[r2SCAN+rVV10] RbLi₂PuCl₆ (space group R3̄, No. 148): magnetic moment per atom = 0.5 μ_B/atom
[DFT (r2SCAN)] Fe₂SbTe₃ (space group Pm, No. 6): density of electronic states at ε_F = 0.10 per eV per atom
[DFT (r2SCAN)] CaLu₂O₄ (space group Cmcm, No. 63): average Ca Bader charge = 1.58 e, average Lu Bader charge = 2.14 e, average O Bader charge = -1.46 e
[DFT (r2SCAN)] LuBiO4 (space group P21/c): average atomic basin volume of lutetium from Bader analysis = 11.9 Å^3, average atomic basin volume of bismuth from Bader analysis = 12.7 Å^3, average atomic basin volume of oxygen from Bader analysis = 13.5 Å^3
[DFT (r2SCAN)] AgMnOSe (space group P4/nmm, No. 129): L* = 46, CIELAB a* = -6, b* coordinate in CIELAB colour space = -15, metric chroma C*_ab = 16
[DFT (r2SCAN)] Mg3N2 (space group P63/mmc): N 2p orbital occupancy per atom = 5.1, DOS-weighted average of E − E_VBM over occupied N 2p states = -1.56 eV
[DFT (r2SCAN)] NH₄NaLi₂(SO₄)₂ (space group C2, No. 5): N 2p orbital occupancy per atom = 4.2, DOS-weighted average of E − E_VBM over occupied N 2p states = -7.14 eV, H 1s orbital occupancy per atom = 0.5, DOS-weighted average of E − E_VBM over occupied H 1s states = -7.28 eV, S 3p orbital occupancy per atom = 1.2, DOS-weighted average of E − E_VBM over occupied S 3p states = -5.95 eV
[DFT (r2SCAN)] Sc₄IrZn₂Al (space group R3̄m, No. 166): plasma energy = 3.09 eV, Fermi-surface rms average of v_F = 3.43 ×10⁵ m/s, ρ_0λ product = 19.4 ×10⁻¹⁶ Ω m², plasma frequency along the direction where it is lowest = 2.93 eV, maximum Drude plasma frequency = 3.17 eV, resistivity–mean free path product along the best axis = 18.7 ×10⁻¹⁶ Ω m²
[DFT (r2SCAN)] K2Cr2O7 (space group C2/c): G-modulus = 11.1 GPa, Young's modulus = 28.9 GPa, Poisson's ratio σ = 0.30, crystal density = 2.75 g/cm^3, hydrostatic bulk modulus = 23.8 GPa, universal elastic anisotropy index = 1.4; vs experimental value: K2Cr2O7 (P-1): density 2.7 g/cm³ (293 to 298 K)
[DFT (r2SCAN)] HfPd₅Sb (space group P4/mmm, No. 123): Hf 5d orbital occupancy per atom = 2.7, occupied Hf 5d band centre relative to E_F = -3.74 eV, Pd 4d orbital occupancy per atom = 9.3, occupied Pd 4d band centre relative to E_F = -3.68 eV, Sb 5s orbital occupancy per atom = 1.6, occupied Sb 5s band centre relative to E_F = -10.29 eV
[DFT (r2SCAN)] ordered Zr₂.₅Ti₂.₅Ge₃ (space group Amm2, No. 38): ρλ along the worst axis = 32.9 ×10⁻¹⁶ Ω m²
[DFT (r2SCAN)] PdTe (space group Imm2): plasma energy = 3.86 eV, Fermi-surface rms average of v_F = 4.90 ×10⁵ m/s, ρ_0λ product = 17.3 ×10⁻¹⁶ Ω m², plasma frequency along the direction where it is lowest = 2.79 eV, maximum Drude plasma frequency = 4.58 eV, resistivity–mean free path product along the best axis = 12.8 ×10⁻¹⁶ Ω m²
[r2SCAN+rVV10] Tl₄Pu₃ZrS₈ (space group R3̄m, No. 166): magnetic moment per atom = 0.0 μ_B/atom
[DFT (r2SCAN)] MgBe₂H₆ (space group Ibam, No. 72): enthalpy of formation = -0.1 eV atom⁻¹
[r2SCAN+U] SrMo₄O₁₂ (space group Im3̄m, No. 229): ε_1 at 633 nm = 1.9, optical dielectric constant (imaginary part, 633 nm) = 0.28
[DFT (r2SCAN)] Nb₃Co₂Si (space group Fd3̄m, No. 227): volume dependence of the magnetic moment, ∂ln m/∂ln V = 1.89, hydrostatic bulk modulus = 202 GPa
[DFT (r2SCAN)] Nb₄CoRu₅ (space group C2/m, No. 12): C44 = 103 GPa, C55 = 92.3 GPa, C66 = 97.6 GPa, C15 = 14.7 GPa, C25 = 11.1 GPa, C35 = -29.5 GPa
[DFT (r2SCAN)] LaAu₆Ga₄ (space group P6̄m2, No. 187): computed E_gap = 0.0 eV
[DFT (r2SCAN)] LiAc₂BiS₅ (space group Cmc2₁, No. 36): Bi NQCC (absolute value) = 166 MHz, highest nuclear quadrupole resonance frequency of bismuth = 27.5 MHz
[DFT (r2SCAN)] Zr₂Rh₅ZnB₂ (space group P4/mbm, No. 127): L* = 77, CIELAB a* = 3, b* coordinate in CIELAB colour space = 4, metric chroma C*_ab = 5
[r2SCAN+rVV10] EuZn₂Sb₂ (space group P3̄m1, No. 164): interband contribution to ε_2 at 3 eV = 20, interband contribution to ε_2 at 5 eV = 9.8
[hybrid DFT (HSE06)] TlCoTc₂O₈ (space group C2/m, No. 12): size of the largest magnetic moment inside any cobalt atomic sphere = 2.53 μB, size of the largest magnetic moment inside any technetium atomic sphere = 0.20 μB
[r2SCAN+U shifted to the HSE06 gap] Mg₂Ni₃O₈ (space group P6₃mc, No. 186): n_⊥c (λ = 589 nm) = 3.08, refractive index along the c axis at 589 nm = 2.84
[DFT (r2SCAN)] ordered Mg₀.₅Zn₀.₅O (space group I4̄2d, No. 122): average atomic basin volume of magnesium from Bader analysis = 5.0 Å^3, average atomic basin volume of zinc from Bader analysis = 10.9 Å^3, average atomic basin volume of oxygen from Bader analysis = 15.7 Å^3